Computed values

Mn2Pt2Ni7 (C2/m) by DFT (LDA) → density of states N(E) averaged over approximately EF ± 0.4 eV 1.390 states/eV per atom, DOS spin polarization near EF -14.20 %, largest atomic spin magnetic moment 3.168 Bohr magnetons
rhombohedral Cd2ZnS2Se (R3, rhombohedral), P atom occupying a Se lattice site (PSe) (next to 4 Cd), on 1 of 4 sublattice sites by DFT-PBEsol → ΔE_sub 2.0 eV
trigonal Sc2ZrN3 (P-3m1, trigonal) by PET-MAD-S 1.6 (machine-learned potential) → compression modulus 209 GPa
Cs3F2Cl (P-3m1), (10-10) surface, 11.4 Å film by DFT-r2SCAN → electron affinity 0.8 eV
cubic PdNiSb(110) surface (F-43m, cubic), 10.4 Å thin film by TM → density of states N(E) averaged over approximately EF ± 0.2 eV 0.745 states/eV per atom
orthorhombic Mo3Rh5 (Amm2, orthorhombic), neutral Rh vacancy defect (VRh) (site 3 of 3), in the rhodium-rich limit, using a cell of 32 atoms by r2SCAN+rVV10 → energy of formation 3.2 eV
Ca2ZnO3 (Immm), neutral O vacancy (site 1 of 2), 30-atom cell by DFT-HSE06 → calculated widest gap in the density of states around EF 2.311 eV, calculated energy gap between occupied and unoccupied states 1.561 eV
tetragonal Fe2CoPd3(101) surface (P4/mmm, tetragonal), 10.3 Å thin film by DFT-HSE06 → work function φ 4.2 eV